Compound & Space group & Case & Functional & Remark & Result \\
\hline
B11 TiAg & P4/nmm & -0.8% biaxial strain in the (110) plane & MACE-MPA-0 (machine-learned potential) & - & E(ε) − E(0) 0.657 meV per atom; average of the two in-plane principal stresses (tension taken as positive) -0.779 GPa \\
Y6InAlN8 & C2/m & +1.5% uniaxial strain along [100], other dimensions held & PET-OMAD-S (machine-learned potential) & - & E(ε) − E(0) 2.887 meV per atom; uniaxial normal stress (compression negative) 4.609 GPa \\
InSc$_2$Y$_2$N$_5$ & I4mm & -1% biaxial strain parallel to (001) & GGA-PBEsol & - & E(ε) − E(0) 2.838 meV per atom; average of the two in-plane principal stresses (tension taken as positive) -3.447 GPa \\
LuYO3 & P3m1 & +1% uniaxial strain along [11-20] & PET-OMat-S (machine-learned potential) & - & E(ε) − E(0) 0.159 meV per atom; uniaxial normal stress (compression negative) 0.446 GPa \\
zinc-blende ZnS & - & -1% strain applied along the [110] axis & PET-MAD-S 1.6 (machine-learned potential) & - & E(ε) − E(0) 0.565 meV per atom; uniaxial normal stress (compression negative) -0.942 GPa \\
L10 FeNi & - & +0.5% strain applied along the [100] axis & SevenNet-0 (machine-learned potential) & - & E(ε) − E(0) 0.160 meV per atom; uniaxial normal stress (compression negative) 0.897 GPa \\
Ga$_5$In$_3$N$_8$ & Pm & under biaxial strain of +1.5% in the (001) plane, other dimensions fixed & MACE-MPA-0 (machine-learned potential) & - & E(ε) − E(0) 5.517 meV per atom; average of the two in-plane principal stresses (tension taken as positive) 4.336 GPa \\
ZrTiS2Se2 & P3m1 & -4.5% biaxial strain in the (0001) plane, other dimensions held & PBE+D3(BJ) & - & E(ε) − E(0) 44.12 meV per atom; average of the two in-plane principal stresses (tension taken as positive) -7.610 GPa \\
RuTiSr$_2$O$_6$ & P4/mmm & +1.2% biaxial strain parallel to (100) & GGA-PBEsol & doubtful & E(ε) − E(0) 2.872 meV per atom; average of the two in-plane principal stresses (tension taken as positive) 3.673 GPa \\
B20 OsSi & - & under biaxial strain of +2% in the (111) plane, other dimensions fixed & GGA-PBEsol & - & E(ε) − E(0) 17.41 meV per atom; average of the two in-plane principal stresses (tension taken as positive) 10.27 GPa \\
In3Ga3Al2N8 & Cm & +3% biaxial strain in the (100) plane & GFN1-xTB (tight binding) & - & E(ε) − E(0) 12.65 meV per atom; average of the two in-plane principal stresses (tension taken as positive) 4.496 GPa \\
β-GaInO$_3$ & - & +0.8% biaxial strain parallel to (001) & PET-OMat-S (machine-learned potential) & - & E(ε) − E(0) 1.315 meV per atom; average of the two in-plane principal stresses (tension taken as positive) 1.987 GPa \\